First-principles data

* defect chalcopyrite ZnAl$_2$Se$_4$(100) covered by cubic TiN(100): r²SCAN+rVV10 with HSE06 band edges (remark: this method failed a lab check: a barrier's change between two metals on one substrate) electron barrier 0.09 eV, hole barrier 3.14 eV
* monoclinic TaON(11$\bar{1}$) covered by fcc Ag(100): r²SCAN+rVV10 with HSE06 band edges (remark: this method failed a lab check: a barrier's change between two metals on one substrate) electron barrier 0.22 eV, hole barrier 2.86 eV